Simulation summary

At the DFT-r2SCAN level, ordered Cs0.5Na0.5Cu3S2 (#2) shows a magnetic moment per atom of 0.0 μB per atom.
At the DFT-r2SCAN level, Sm2Bi (#139) (remark: 4f moments left out) shows a magnetic moment per atom of 0.2 μB per atom.
According to DFT-r2SCAN, Pd3Pb2S2 (#21) has a magnetic moment per atom of 0.0 μB per atom.
According to r2SCAN+rVV10, Cs2RbAlBr6 (#87) has a magnetic moment per atom of 0.0 μB per atom.
According to HSEsol, CsLuSiS4 (P212121) has a magnetic moment per atom of 0.0 μB per atom.
According to DFT-r2SCAN, Y2NiBC2 (#129) has a magnetic moment per atom of 0.0 μB per atom.
At the DFT-PBE level, SrLaCuO4 (I4mm) shows a magnetic moment per atom of 0.0 μB per atom.
According to DFT-r2SCAN, UPt2Ge2 (P4/nmm) has a magnetic moment per atom of 0.0 μB per atom.
According to DFT-r2SCAN, CaGd2TlN (#123) has a magnetic moment per atom of 0.0 μB per atom.
According to DFT-PBE, RhSn4 (#141) has a magnetic moment per atom of 0.0 μB per atom.
At the r2SCAN+rVV10 level, CsHgOBr (Cmcm) shows a magnetic moment per atom of 0.0 μB per atom.
At the r2SCAN+rVV10 level, Ba2Pt (#164) shows a magnetic moment per atom of 0.0 μB per atom.
According to DFT-HSE06, CrF3 (Imma) has a magnetic moment per atom of 0.0 μB per atom.
According to DFT-HSE06, RbZnP (#194) has a magnetic moment per atom of 0.0 μB per atom.
According to DFT-r2SCAN, Ni3PdS4 (#84) has a magnetic moment per atom of 0.0 μB per atom.
According to r2SCAN+rVV10, scheelite-type sodium periodate has a magnetic moment per atom of 0.0 μB per atom.